Computed values

formula, symmetry, case, theory, remark, result
β-gallium oxide, -, "O-site C, threefold (two tetrahedral Ga neighbors) O site, neutral, C relaxed off the site, 1e20 defects/cm³, 300 K, relaxation-time approximation", r2SCAN + T-matrix and Boltzmann transport, this method missed its lab check, phonon frequency at 50% cumulative lattice thermal conductivity 2.1 THz; phonon MFP at 50% thermal conductivity accumulation 90 nm
tantalum nitride, P-6m2, "WC-type, uniaxial compression along [2-1-10], other stress components relaxed", r2SCAN, past the first instability in r2SCAN, stored elastic energy at 22% strain in compression 1781.3 meV atom⁻¹; stored elastic energy at 22.8% strain in compression 1961.9 meV atom⁻¹; stored elastic energy at 23.4% strain in compression 2090.8 meV atom⁻¹; stored elastic energy at 24% strain in compression 2216.5 meV atom⁻¹; stored elastic energy at 26% strain in compression 2639.3 meV atom⁻¹
Ni(cyclo[CCHCHCHCH])(CH2CHCH2) adsorbed on Ni-terminated δ-Ni2Si(100) (axes b < a < c), -, -, r2SCAN+rVV10//rev-vdW-DF2, the same calculation in rev-vdW-DF2 missed its lab check, formation energy w.r.t. Ni(s) + CH4(g) + H2(g) 7.84 eV
vitreous InGaZnO4, -, "reaction In-O + H2O → In-OH + H-O of one molecule with one In-O bond, at one 2.12 Å bond picked for a low transition state, with the attacked In bonded to 6 O, and the leaving O to 1 Zn and 2 In at angles of 116° and 138° to the bond, before the molecule comes", r2SCAN+rVV10, a learned potential made the glass, net Bader charge of the indium atom under attack 1.94 e; atoms-in-molecules (AIM) net charge of the leaving oxygen -1.27 e
amorphous In-Ga-Zn oxide (In:Ga:Zn = 5:1:6), -, "O atom (neighbours Zn at 1.91 Å (which has 4 O), Zn at 1.91 Å (4 O), In at 2.04 Å (5 O)), defect-free, quenched sample 3, 1 eV broadening, energy scale calibrated to ZnO's measured peak", r2SCAN with half a core hole, not checked against measurements; a learned potential made the glass, "O K-edge XANES peak height (absolute cross section, peak 1 of 2) 1.10 Mb; oxygen K-edge photoabsorption cross section at peak 2 of 2 0.53 Mb"
molybdenum, -, -, RPBE, -, "ΔV/V relative to rev-vdW-DF2, relaxed cells 2.6 %"
gas-phase reaction Al(C2H5)2(CH3O) → AlH(C2H5)2 + HCHO, -, -, ωB97M(2)//PBE0-D3(BJ), the same calculation in ωB97M-V missed its lab check on main-group barriers; the saddle lies below the separated products, "activation enthalpy ΔH‡ at 298 K, one step 185.6 kJ/mol"
isolated system of one neutral carbon atom and one neutral gold atom, -, "ΔE = E_pair − ΣE_atom, lowest electronic state identified", scalar-relativistic r2SCAN, not checked against measurements, potential energy of interaction with the atoms 0.2 Å apart 7471.1 eV; potential energy of interaction with the atoms 0.25 Å apart 4609.4 eV; potential energy of interaction with the atoms 0.3 Å apart 3019.1 eV; potential energy of interaction with the atoms 0.35 Å apart 2037.4 eV; potential energy of interaction with the atoms 0.4 Å apart 1416.8 eV; potential energy of interaction with the atoms 0.45 Å apart 1015.7 eV
SiC(CH3)(NCH3)2* decomposition to Me-amd* and Si* over Ru(10-11), -, "Me-amd: N,N'-dimethylacetamidinate", RPBE//rev-vdW-DF2, not checked against measurements, "energy change of the surface reaction, each species adsorbed on its own -1.49 eV"
"hydroxylated anatase TiO2(001), with 4.7 terminal OH per nm²", -, "C atom (bonded to 3 H and C; 2.2 Å above the adsorbate-free surface's top heavy atom) of intact adsorbed iPrOH, coverage 0.78 per nm²", r2SCAN ΔSCF on r2SCAN+rVV10 geometries, the real surface's full reconstruction is left out, C 1s XPS peak position on a binding-energy scale zeroed at the adsorbate-free surface's vacuum level and calibrated with one measured line 290.29 eV
adsorbed PH3 on the Mo–Si-terminated t-MoSi2(110) surface (t = tetragonal), -, -, RPBE//rev-vdW-DF2, the same calculation in rev-vdW-DF2 missed its lab check on binding energies, "harmonic-oscillator adsorption free energy at 10 Pa, 200 °C 0.15 eV; harmonic-oscillator adsorption free energy at 10 Pa, 300 °C 0.37 eV; harmonic-oscillator adsorption free energy at 10 Pa, 400 °C 0.59 eV"
interstitial H near the interface of SiO2 on the polar faces of 4H-SiC, -, "4.1 Å into the amorphous SiO2 from interface 2, the C face, (000-1), of 4H-SiC against SiO2, bonded to 1 O at charge +1, bonded to 1 Si at charge -1, Fermi level at the VBM of 4H-SiC, against H2 molecules", HISS, one site in one model; not checked against measurements, formation energy for a defect charge of +1 -1.78 eV; formation energy for a defect charge of 0 2.32 eV; formation energy for a defect charge of -1 4.93 eV
α-cristobalite SiO2(101) surface with 4.9 Si-CH3 groups per nm², -, "O atom (in N2O; bonded to N, and to Si of the surface) of reacted N2O (turned into CH3N2O (with CH3 from the slab, on Si)), adsorbate coverage of 0.61 per nm²", HSE06 ΔSCF on r2SCAN+rVV10 geometries, "its lab check passed, but had no case like this; other products may be lower", O 1s XPS peak position on a binding-energy scale zeroed at the adsorbate-free surface's vacuum level and calibrated with one measured line 536.94 eV; ΔBE(O 1s) vs. the substrate peak 0.19 eV
Si40O40N18C10H14 model of amorphous SiOCN with 11 at.% hydrogen, -, "reaction Si-N + HCl → Si-Cl + H-N of one molecule with one Si-N bond, lowest value found among bonds of this type", rev-vdW-DF2 on r2SCAN+rVV10 geometries, the same calculation in r2SCAN+rVV10 missed its lab check on reaction energies; the glass is a bond-switching model, "ΔE_rxn (vs. free molecule + empty glass, negative = favourable) -0.91 eV"
amorphous 10:1:1 indium-gallium-zinc oxide, -, "O atom (bonded to 3 In and 1 Ga; 2.69 Å from the defect) at an O vacancy holding two H (charge 0; as two H on metals; the missing O was bonded to 2 In, 1 Ga and 1 Zn; nearest metals Ga at 2.2 Å, Zn at 2.2 Å, In at 2.2 Å, In at 2.3 Å and In at 3.6 Å)", LAK on r2SCAN geometries, such values missed their lab check; a learned potential made the glass, C_Q(¹⁷O) 2.61 MHz
isolated system of one neutral copper atom and one neutral tungsten atom, -, "lowest-lying state found, taken as positive with the positive pole at W", scalar-relativistic r2SCAN, -, dipole moment at R = 0.35 Å -2.05 D; dipole moment at R = 0.4 Å 1.15 D; dipole moment at R = 0.45 Å 1.69 D; dipole moment at R = 0.5 Å 1.25 D; dipole moment at R = 0.6 Å 4.39 D; dipole moment at R = 0.7 Å 3.20 D
intermediate in the gas-phase exchange of ligands between In(CH3)3 and BH3 to give InH(CH3)2 and BH2CH3, -, "total spin 0, having both the existing and the new bonds", PBE0-D3(BJ)//ωB97X-D3(BJ), not checked against measurements, "H(298 K) − ΣH(free reactants, 298 K) -132.7 kJ/mol"
zinc blende boron nitride, -, interstitial Cl, DD-RSH-CAM, -, "d_min(Cl–B), q = +1 1.60 angstrom; d_min(Cl–B), q = 0 1.58 angstrom; d_min(Cl–B), q = -1 1.63 angstrom"
"Cu2O(100) with a bridging OH density of 5.6 nm⁻², as a model of the native oxide on Cu", -, "reaction HfCl4 → HfCl3* + Cl* (with one of the surface's OH pulled off it and onto the Hf), in-plane cell area 1.43 nm²", r2SCAN+rVV10, this method missed its lab check on barriers; a lower path may exist, barrier height measured from the adsorbed state 0.58 eV; ETS − E(separated reactants) -1.23 eV
gaseous (tert-butylimido)tris(dimethylamido)tantalum (Ta(NtBu)(NMe2)3), -, "N atom (bonded to 2 C and Ta; one of 3 alike), free gas-phase molecule", r2SCAN ΔSCF on r2SCAN+rVV10 geometries, "its lab check passed, but lacked some of these elements", vacuum-referenced N 1s core-level binding energy calibrated against one experimental peak 403.18 eV; N 1s binding energy shift relative to N bonded to 3 H in gas-phase NH3 -2.34 eV; initial-state part of BE(N 1s) − BE(1s of N bonded to 3 H in NH3 gas) -0.01 eV; screening contribution to the N 1s binding energy shift with respect to N bound to 3 H atoms in gaseous NH3 -2.33 eV
the gas-phase reaction LaCl2(NEtMe) → LaCl2 + NEtMe, -, -, a collision-limit estimate on ωB97M-V//PBE0-D3(BJ), not checked against measurements, common logarithm of an upper bound on the high-pressure-limit rate constant in s⁻¹ at 200 °C -22.1; common logarithm of an upper bound on the high-pressure-limit rate constant in s⁻¹ at 300 °C -14.9; common logarithm of an upper bound on the high-pressure-limit rate constant in s⁻¹ at 400 °C -9.8
Ir4LaB4, P4_2/n, at the r2SCAN equilibrium geometry, r2SCAN+SOC + Boltzmann transport with a constant mean free path, the same calculation in r2SCAN missed its lab check; so anisotropic that a polycrystal's value can lie far from the mean, nH(295 K) from the magnitude of the mean Hall coefficient 1.07 ×10²² cm⁻³; 295 K Hall mobility per nm of MFP 1.74 cm²/Vs
an extra Li atom in amorphous SiOₓ with x = 1.75, -, "charge +1, mean over cells' lowest sites", r2SCAN, the glass is a bond-switching model, net spin moment 0 μB
gaseous Ta(OH)2, -, name: dihydroxotantalum, PBE0-D3(BJ)//ωB97X-D3(BJ), not checked against measurements, anion vertical electron detachment energy (VEDE) 0.59 eV